{"formula": "cubic AlNb6Te", "sg": "Pm-3, no. 200", "xc": "PBEsol with spin–orbit coupling", "ħω_p [eV]": 2.8, "rms Fermi velocity √⟨v_F²⟩ [×10⁶ m/s]": 0.18, "logarithmic average phonon frequency ω_log [meV]": 19, "λ-weighted rms phonon frequency √⟨ω²⟩ [meV]": 21, "product λ⟨ω²⟩ of electron-phonon coupling strength and mean-square phonon energy [meV²]": 600, "median phonon energy weighted by α²F(ω)/ω [meV]": 19}
{"formula": "hexagonal PdMg3Y3Ge2", "sg": "P-62m, no. 189", "xc": "DFT-r2SCAN", "ħω_p [eV]": 2.4, "rms Fermi velocity √⟨v_F²⟩ [×10⁶ m/s]": 0.42, "sum of the spin-up and spin-down DOS at the Fermi energy [per eV per atom]": 0.26, "electron–phonon coupling constant λ": 0.20, "transport e-ph coupling strength (λ_tr)": 0.21, "phonon energy ħω where cumulative λ_tr(ω) reaches λ_tr/2 [meV]": 18}
{"formula": "hexagonal SnInZr4C2", "sg": "P-6m2, no. 187", "xc": "PBEsol with spin–orbit coupling", "ħω_p [eV]": 3.7, "rms Fermi velocity √⟨v_F²⟩ [×10⁶ m/s]": 0.54, "logarithmic average phonon frequency ω_log [meV]": 20, "λ-weighted rms phonon frequency √⟨ω²⟩ [meV]": 31, "product λ⟨ω²⟩ of electron-phonon coupling strength and mean-square phonon energy [meV²]": 230, "median phonon energy weighted by α²F(ω)/ω [meV]": 21}
{"formula": "L12 GaFe3", "xc": "DFT-PBEsol", "ω_p for majority-spin electrons [eV]": 2.6, "majority-spin density of states at the Fermi level [per eV per atom]": 0.31, "EPC constant λ (majority spin)": 0.16, "λ_tr (majority spin)": 0.20, "plasma frequency of the minority-spin carriers [eV]": 2.0, "Fermi-level DOS of minority-spin electrons [per eV per atom]": 0.18}
{"formula": "orthorhombic CuCa2", "sg": "Pnma, no. 62", "xc": "DFT-r2SCAN", "ħω_p [eV]": 3.5, "rms Fermi velocity √⟨v_F²⟩ [×10⁶ m/s]": 0.46, "sum of the spin-up and spin-down DOS at the Fermi energy [per eV per atom]": 0.66, "electron–phonon coupling constant λ": 0.18, "transport e-ph coupling strength (λ_tr)": 0.17, "phonon energy ħω where cumulative λ_tr(ω) reaches λ_tr/2 [meV]": 12}
{"formula": "hexagonal Rh3LaB2", "sg": "P6/mmm, no. 191", "xc": "DFT-r2SCAN", "plasma energy ħω_p along a [eV]": 3.4, "c-axis plasma frequency [eV]": 7.6}
{"formula": "Zr2CSb", "sg": "P63/mmc", "xc": "PBEsol with spin–orbit coupling", "plasma energy ħω_p along a [eV]": 5.4, "c-axis plasma frequency [eV]": 4.0}
{"formula": "hexagonal RhMgB", "sg": "P6_222, no. 180", "xc": "DFT-r2SCAN", "plasma energy ħω_p along a [eV]": 2.2, "c-axis plasma frequency [eV]": 1.7}
{"formula": "ZnTi4N3", "sg": "P63/mmc", "xc": "DFT-r2SCAN", "ħω_p [eV]": 3.1, "rms Fermi velocity √⟨v_F²⟩ [×10⁶ m/s]": 0.28, "logarithmic average phonon frequency ω_log [meV]": 17, "λ-weighted rms phonon frequency √⟨ω²⟩ [meV]": 31, "product λ⟨ω²⟩ of electron-phonon coupling strength and mean-square phonon energy [meV²]": 710, "median phonon energy weighted by α²F(ω)/ω [meV]": 21}
{"formula": "hexagonal SnCo3Ge2", "sg": "P6/mmm, no. 191", "xc": "PBEsol with spin–orbit coupling", "ħω_p [eV]": 5.0, "rms Fermi velocity √⟨v_F²⟩ [×10⁶ m/s]": 0.62, "sum of the spin-up and spin-down DOS at the Fermi energy [per eV per atom]": 0.35, "electron–phonon coupling constant λ": 0.25, "transport e-ph coupling strength (λ_tr)": 0.21, "phonon energy ħω where cumulative λ_tr(ω) reaches λ_tr/2 [meV]": 15}
{"formula": "SmAu2Si2", "sg": "I4/mmm", "xc": "DFT-r2SCAN", "ħω_p [eV]": 5.2, "rms Fermi velocity √⟨v_F²⟩ [×10⁶ m/s]": 0.90, "logarithmic average phonon frequency ω_log [meV]": 12, "λ-weighted rms phonon frequency √⟨ω²⟩ [meV]": 20, "product λ⟨ω²⟩ of electron-phonon coupling strength and mean-square phonon energy [meV²]": 140, "median phonon energy weighted by α²F(ω)/ω [meV]": 11}
{"formula": "CuAu3", "sg": "Pm-3m", "xc": "DFT-r2SCAN", "ħω_p [eV]": 7.5, "rms Fermi velocity √⟨v_F²⟩ [×10⁶ m/s]": 1.11, "logarithmic average phonon frequency ω_log [meV]": 8.5, "λ-weighted rms phonon frequency √⟨ω²⟩ [meV]": 11, "product λ⟨ω²⟩ of electron-phonon coupling strength and mean-square phonon energy [meV²]": 27, "median phonon energy weighted by α²F(ω)/ω [meV]": 9.6}